First-principles data

With DFT (r2SCAN), we obtain for Mg solute atom at the Σ3 (112) symmetric tilt grain boundary about [1-10] in fcc Cu (area per solute atom of 0.63 nm²) (remark: not checked against measurements) a surface segregation energy from a substitutional site in bulk Cu, solute at its most stable site on either fracture surface (negative if bound) of -0.76 eV.